rhombohedral Si4CSn3 (space group R3m), 2 GPa by DFT-LDA -> average DOS within approximately ±0.2 eV of the Fermi level 0.173 states/eV per atom
HfGeO4 (space group I41/amd) by MACE-MPA-0 (machine-learned potential) (remark: without LO-TO splitting) -> highest Γ-point phonon frequency 867 cm-1